Calculated properties

compound, space group, system, functional, remark, result, measured
BaPtGe3, "I4mm, No. 107", -, PBEsol+SOC, -, DOS near E_F (about ±0.2 eV) 0.348 states/eV per atom, -
Ta3VPd4, "I4mm, No. 107", -, PET-OMat-S (machine-learned potential), -, B_0 189 GPa, -
Al5As3Sb2, Imm2, +3% biaxial strain in the (001) plane, DFT (PBEsol), -, E(ε) − E(0) 12.41 meV/atom; mean in-plane stress (negative in compression) 2.556 GPa, -
LaYO3, "P-3m1, No. 164", "+2% uniaxial deformation along [0001], cell otherwise fixed", HSE06+BSE, doubtful, exciton binding energy (lowest direct state) 0.525 eV; n(589 nm) with excitonic effects 2.151, -
GeO2, Pna21, -, N12, -, computed bandgap energy 4.0 eV, "GeO2 (rutile, P42/mnm): band gap 4.68 eV"
SrCdSi, "P63/mmc, No. 194", -, BEEF-vdW, without LO-TO splitting, highest Γ-point phonon frequency 260 cm^-1, -
trigonal BaSi2, "P-3m1, No. 164", "+2.4% uniaxial deformation along [0001], cell otherwise fixed", DFT (PBEsol), -, frequency of the lowest Γ-point optical mode (negative values denote imaginary frequencies) 136.8 cm^-1, -
TiAl2Si, "Cmcm, No. 63", constrained to the ZrAl2Si lattice, hybrid DFT (HSE06), -, computed bandgap energy 0.0 eV, -
C54 RuAl2, -, "ε_[010] = +1.5%, uniaxial", LAK, -, E(ε) − E(0) 2.879 meV/atom; uniaxial tensile stress (negative in compression) 4.361 GPa, -
BaAlZn2, Fm-3m, -, DFT (r2SCAN), -, density 5.231 g/cm3; mean NN distance 3.122 angstrom; a-axis length 7.209 angstrom; average Al-site bond length (8 nearest neighbors) 3.122 angstrom, -
SrCaNiGa, R3m, -, SevenNet-l3i5 (machine-learned potential), -, frequency of the lowest Γ-point optical mode (negative values denote imaginary frequencies) 78.77 cm^-1, -
Sr2GaNbO6, "I4/m, No. 87", -, DFT (PBEsol), doubtful: the cell is unstable against strain in DFT, arithmetic mean of the Voigt and Reuss shear moduli 60.77 GPa; Young's modulus (Voigt–Reuss–Hill average) 163.0 GPa; single-crystal elastic constant C11 288.2 GPa; single-crystal elastic constant C12 88.35 GPa; single-crystal elastic constant C13 125.3 GPa; single-crystal elastic constant C33 290.9 GPa, -
half-Heusler TaPtGa, -, -, DFT (LDA), doubtful, hole effective mass (harmonic mean over directions) 0.239 mₑ, -
Pt7Au, "Fm-3m, No. 225", -, DFT (LDA), doubtful: it includes the strain energy of another functional's geometry, ΔE_f 0.0 eV atom⁻¹, -
CaZr2Ir2, "I4/mmm, No. 139", -3% (001) biaxial strain, mBEEF, -, atomic volume 21 Å3/atom, -
V4GePN2, "P-6m2, No. 187", -, hybrid DFT (HSE06), -, frequency of the lowest Γ-point optical mode (negative values denote imaginary frequencies) 126.5 cm^-1, -
BaSrLi, "I4mm, No. 107", -, DFT (PBEsol), -, atomic volume 44 Å3/atom, -
CdGa3, "P4/mmm, No. 123", -, DFT (r2SCAN), -, density 6.974 g/cm3; a-axis length 4.255 angstrom; c-axis lattice parameter 4.229 angstrom; average Cd-site bond length (12 nearest neighbors) 3.003 angstrom, -
ordered Sn0.25Ge0.75, "R3m, No. 160", +0.5% (0001) biaxial strain, GFN1-xTB (tight binding), -, E(ε) − E(0) 0.459 meV/atom; mean in-plane stress (negative in compression) 0.567 GPa, -
RbNa2BiBr6, R3, -, DFT (r2SCAN), -, static ε_r 8, -
Cd3MnSe4, "R3m, No. 160", -, hybrid DFT (HSE06), not the ground state, largest single-site spin moment (m_max) 4.597 μ_B, -
AgAlSe2, "P3m1, No. 156", "ε_[1-100] = +1.5%, uniaxial", MACE-MPA-0 (machine-learned potential), -, E(ε) − E(0) 0.602 meV/atom; uniaxial tensile stress (negative in compression) 0.541 GPa, -
WFe4, "I4/mmm, No. 139", -, PET-OMat-S (machine-learned potential), -, frequency of the lowest Γ-point optical mode (negative values denote imaginary frequencies) 127.7 cm^-1, -
Ta2PtPd, "Cmmm, No. 65", +1.5% (001) biaxial strain, DFT (r2SCAN), without LO-TO splitting, highest Γ-point phonon frequency 186 cm^-1, -